First-principles data

| compound | space group | case | method | remark | smallest-magnitude principal value of the ²⁹Si hyperfine tensor [MHz] | intermediate-magnitude principal value of the ²⁹Si hyperfine tensor [MHz] | largest-magnitude principal component of A(²⁹Si) [MHz] |
|---|---|---|---|---|---|---|---|
| diamond cubic elemental silicon | Fd-3m | substitutional Ga impurity complexed with a substitutional Ga impurity (Ga_{Si}–Ga_{Si}), charge -1, spin 1/2, about D3d symmetry, nucleus: Si with 3 Si at 2.34 to 2.36 Å and 1 Ga at 2.38 Å, 2.38 Å from the atom with the most spin, mean of 6 alike | HSE06 | the isotropic part lacks core polarization | -2.27 | -3.08 | -11.2 |